* O vacancy near the HfO$_2$/SiO$_2$/Si$_{0.75}$Ge$_{0.25}$(001) interface (Si$_{0.75}$Ge$_{0.25}$ strained to Si), 0.3 Å into the Si0.75Ge0.25 from interface 1, the upper (001) face of Si0.75Ge0.25 against SiO2, total charge 0, reaction: Si-Si + H2O → Si-OH + H-Si: r²SCAN (remark: one path at one site in one model; only H's modes are counted; not checked against measurements) zero-point energy contribution to the forward reaction barrier for hydrogen (¹H) -0.171 eV, zero-point energy of the transition state minus that of the reactant state, with deuterium -0.121 eV, ΔZPE‡_rev (H) -0.064 eV, ZPE correction to the reverse activation energy (D) -0.045 eV, zero-point energy correction to the reaction energy, with hydrogen -0.106 eV, change in reaction energy due to zero-point energy, deuterated -0.075 eV
* near-interface dangling-bond defect on a Si atom bonded to three O atoms, in SiO$_2$ on (110) silicon (model 2), 3.5 Å into the amorphous SiO2 from interface 1, total charge 0, reaction: Si• + H2 → Si-H + H: r²SCAN (remark: one path at one site in one model; only H's modes are counted; the same calculation in HSE06 missed its lab check) zero-point energy contribution to the forward reaction barrier for hydrogen (¹H) -0.096 eV, zero-point energy of the transition state minus that of the reactant state, with deuterium -0.068 eV, ΔZPE‡_rev (H) -0.038 eV, ZPE correction to the reverse activation energy (D) -0.027 eV, zero-point energy correction to the reaction energy, with hydrogen -0.058 eV, change in reaction energy due to zero-point energy, deuterated -0.041 eV
* a regular O atom near the interface of amorphous Al2O3 on bixbyite In2O3(001), 3.0 Å into the amorphous Al2O3 from interface 1, total charge +1, reaction: O-H → H on another O, sought towards the channel's middle: r²SCAN (remark: one path at one site in one model; only H's modes are counted, with one too many at the saddle; not checked against measurements) zero-point energy contribution to the forward reaction barrier for hydrogen (¹H) -0.094 eV, zero-point energy of the transition state minus that of the reactant state, with deuterium -0.066 eV, ΔZPE‡_rev (H) -0.084 eV, ZPE correction to the reverse activation energy (D) -0.059 eV, zero-point energy correction to the reaction energy, with hydrogen -0.010 eV, change in reaction energy due to zero-point energy, deuterated -0.007 eV
* an O vacancy near the interface of amorphous HfO2 on amorphous InGaZnO4, 1.0 Å into the amorphous InGaZnO4 from interface 1, total charge +1, reaction: H in the O vacancy → the vacancy + H on a nearby anion: r²SCAN (remark: one path at one site in one model; may include a change elsewhere in the stack; the products have a lower arrangement; only H's modes are counted; not checked against measurements) zero-point energy contribution to the forward reaction barrier for hydrogen (¹H) -0.067 eV, zero-point energy of the transition state minus that of the reactant state, with deuterium -0.047 eV, ΔZPE‡_rev (H) -0.197 eV, ZPE correction to the reverse activation energy (D) -0.139 eV, zero-point energy correction to the reaction energy, with hydrogen 0.130 eV, change in reaction energy due to zero-point energy, deuterated 0.092 eV
* Si dangling bond with mixed back-bonding (two C, one N) near nitrided-SiO$_2$-covered 4H-SiC(11$\bar{2}$0), 0.6 Å into the 4H-SiC from interface 2, total charge +1, reaction: Si-H → bare Si + H in a nearby bond: r²SCAN (remark: one path at one site in one model; an end point may not be fully relaxed; only H's modes are counted; the same calculation in HSE06 missed its lab check) zero-point energy contribution to the forward reaction barrier for hydrogen (¹H) -0.080 eV, zero-point energy of the transition state minus that of the reactant state, with deuterium -0.057 eV, ΔZPE‡_rev (H) -0.101 eV, ZPE correction to the reverse activation energy (D) -0.071 eV, zero-point energy correction to the reaction energy, with hydrogen 0.020 eV, change in reaction energy due to zero-point energy, deuterated 0.014 eV
* regular network Si-O bond near the interface of a-SiO$_2$ with an a-ZrO$_2$ overlayer, 1.4 Å into the amorphous SiO2 from interface 1, total charge 0, reaction: Si-O + H2 → Si-H + H-O: r²SCAN (remark: one path at one site in one model; the products have a lower arrangement; only H's modes are counted; not checked against measurements) zero-point energy contribution to the forward reaction barrier for hydrogen (¹H) 0.095 eV, zero-point energy of the transition state minus that of the reactant state, with deuterium 0.067 eV, ΔZPE‡_rev (H) -0.138 eV, ZPE correction to the reverse activation energy (D) -0.098 eV, zero-point energy correction to the reaction energy, with hydrogen 0.233 eV, change in reaction energy due to zero-point energy, deuterated 0.165 eV
* oxygen atom at a regular site near the amorphous HfO$_2$/amorphous In$_2$O$_3$ interface, 3.7 Å into the amorphous In2O3 from interface 1, total charge +1, reaction: O-H → H on another O, sought towards the channel's middle: r²SCAN (remark: one path at one site in one model; only H's modes are counted; not checked against measurements) zero-point energy contribution to the forward reaction barrier for hydrogen (¹H) -0.128 eV, zero-point energy of the transition state minus that of the reactant state, with deuterium -0.091 eV, ΔZPE‡_rev (H) -0.134 eV, ZPE correction to the reverse activation energy (D) -0.095 eV, zero-point energy correction to the reaction energy, with hydrogen 0.006 eV, change in reaction energy due to zero-point energy, deuterated 0.004 eV
* near-interface Ge dangling-bond defect backed by one Ge and two Si at SiO$_2$ on relaxed Si$_{0.25}$Ge$_{0.75}$(001), 1.4 Å into the Si0.25Ge0.75 from interface 1, total charge +1, reaction: Ge-H + H in a bond of the channel → bare Ge + H2: r²SCAN (remark: one path at one site in one model; the reactants have a lower arrangement; only H's modes are counted; the same calculation in HSE06 missed its lab check) zero-point energy contribution to the forward reaction barrier for hydrogen (¹H) -0.093 eV, zero-point energy of the transition state minus that of the reactant state, with deuterium -0.066 eV, ΔZPE‡_rev (H) -0.057 eV, ZPE correction to the reverse activation energy (D) -0.040 eV, zero-point energy correction to the reaction energy, with hydrogen -0.036 eV, change in reaction energy due to zero-point energy, deuterated -0.026 eV
* SiO2 on Si0.75Ge0.25(001) strained to Si, Si dangling bond (backed by two Si and one Ge, a centre of the Pb family) near the interface, 0.9 Å into the Si0.75Ge0.25 from interface 1, total charge +1, reaction: Si-H + H on an anion → bare Si + H2: r²SCAN (remark: one path at one site in one model; the reactants have a lower arrangement; a lower spin state wasn't relaxed; only H's modes are counted; the same calculation in HSE06 missed its lab check) zero-point energy contribution to the forward reaction barrier for hydrogen (¹H) -0.131 eV, zero-point energy of the transition state minus that of the reactant state, with deuterium -0.093 eV, ΔZPE‡_rev (H) 0.017 eV, ZPE correction to the reverse activation energy (D) 0.012 eV, zero-point energy correction to the reaction energy, with hydrogen -0.148 eV, change in reaction energy due to zero-point energy, deuterated -0.105 eV
* oxygen atom at a regular site near the amorphous HfO$_2$/amorphous InGaZn$_4$O$_7$ interface, 1.8 Å into the amorphous InGaZn4O7 from interface 1, total charge +1, reaction: O-H → H on another O, sought towards the channel's middle: r²SCAN (remark: one path at one site in one model; only H's modes are counted; not checked against measurements) zero-point energy contribution to the forward reaction barrier for hydrogen (¹H) -0.144 eV, zero-point energy of the transition state minus that of the reactant state, with deuterium -0.102 eV, ΔZPE‡_rev (H) -0.129 eV, ZPE correction to the reverse activation energy (D) -0.092 eV, zero-point energy correction to the reaction energy, with hydrogen -0.015 eV, change in reaction energy due to zero-point energy, deuterated -0.011 eV
* gallium dangling bond back-bonded to three nitrogen atoms near the interface of SiO$_2$ on polar GaN faces, 0.7 Å into the GaN from interface 1, the Ga face, (0001), of GaN against SiO2, total charge 0, reaction: Ga• + NH3 → Ga-NH2 + H: r²SCAN (remark: one path at one site in one model; the released atom ends up bonded, not free; only H's modes are counted, with one too many at the saddle; not checked against measurements) zero-point energy contribution to the forward reaction barrier for hydrogen (¹H) -0.175 eV, zero-point energy of the transition state minus that of the reactant state, with deuterium -0.124 eV, ΔZPE‡_rev (H) -0.036 eV, ZPE correction to the reverse activation energy (D) -0.025 eV, zero-point energy correction to the reaction energy, with hydrogen -0.139 eV, change in reaction energy due to zero-point energy, deuterated -0.098 eV
* near-interface V_O, SiO$_2$ on the polar faces of Al$_{0.25}$Ga$_{0.75}$N, 1.0 Å into the amorphous SiO2 from interface 1, the metal face, (0001), of Al0.25Ga0.75N against SiO2, total charge 0, reaction: the O vacancy + H2 → 2 H on its cations: r²SCAN (remark: one path at one site in one model; the reactants have a lower arrangement; only H's modes are counted; not checked against measurements) zero-point energy contribution to the forward reaction barrier for hydrogen (¹H) -0.049 eV, zero-point energy of the transition state minus that of the reactant state, with deuterium -0.035 eV, ΔZPE‡_rev (H) -0.073 eV, ZPE correction to the reverse activation energy (D) -0.052 eV, zero-point energy correction to the reaction energy, with hydrogen 0.024 eV, change in reaction energy due to zero-point energy, deuterated 0.017 eV
* an O vacancy near the interface of amorphous Al2O3 on amorphous InGaZnO4, 0.7 Å into the amorphous InGaZnO4 from interface 2, total charge +1, reaction: H in the O vacancy → the vacancy + H on a nearby anion: r²SCAN (remark: one path at one site in one model; may include a change elsewhere in the stack; only H's modes are counted; not checked against measurements) zero-point energy contribution to the forward reaction barrier for hydrogen (¹H) -0.063 eV, zero-point energy of the transition state minus that of the reactant state, with deuterium -0.045 eV, ΔZPE‡_rev (H) -0.175 eV, ZPE correction to the reverse activation energy (D) -0.124 eV, zero-point energy correction to the reaction energy, with hydrogen 0.112 eV, change in reaction energy due to zero-point energy, deuterated 0.079 eV
* regular network Si-O bond near the interface of a-SiO$_2$ with an a-HfO$_2$ overlayer, 1.3 Å into the amorphous SiO2 from interface 1, total charge 0, reaction: Si-O + a free H atom → Si• + H-O: r²SCAN (remark: one path at one site in one model; the bonds that change differ from those named; the path may cross electronic states; an end point may not be fully relaxed; more than one step, with one saddle converged; the path dips below its end; only H's modes are counted; not checked against measurements) zero-point energy contribution to the forward reaction barrier for hydrogen (¹H) 0.040 eV, zero-point energy of the transition state minus that of the reactant state, with deuterium 0.028 eV, ΔZPE‡_rev (H) -0.207 eV, ZPE correction to the reverse activation energy (D) -0.146 eV, zero-point energy correction to the reaction energy, with hydrogen 0.246 eV, change in reaction energy due to zero-point energy, deuterated 0.174 eV
* regular network O atom close to the interface in model 2 of amorphous SiO$_2$ on amorphous InGaZnO$_4$, 3.2 Å into the amorphous InGaZnO4 from interface 1, total charge +1, reaction: O-H → H on another O, sought towards the channel's middle: r²SCAN (remark: one path at one site in one model; only H's modes are counted; not checked against measurements) zero-point energy contribution to the forward reaction barrier for hydrogen (¹H) -0.136 eV, zero-point energy of the transition state minus that of the reactant state, with deuterium -0.097 eV, ΔZPE‡_rev (H) -0.149 eV, ZPE correction to the reverse activation energy (D) -0.106 eV, zero-point energy correction to the reaction energy, with hydrogen 0.013 eV, change in reaction energy due to zero-point energy, deuterated 0.009 eV
* an O vacancy near the interface of amorphous Al2O3 on amorphous InGa3Zn2O8, 0.3 Å into the amorphous InGa3Zn2O8 from interface 1, total charge +1, reaction: H in the O vacancy → the vacancy + H on a nearby anion: r²SCAN (remark: one path at one site in one model; only H's modes are counted; not checked against measurements) zero-point energy contribution to the forward reaction barrier for hydrogen (¹H) -0.077 eV, zero-point energy of the transition state minus that of the reactant state, with deuterium -0.054 eV, ΔZPE‡_rev (H) -0.181 eV, ZPE correction to the reverse activation energy (D) -0.128 eV, zero-point energy correction to the reaction energy, with hydrogen 0.105 eV, change in reaction energy due to zero-point energy, deuterated 0.074 eV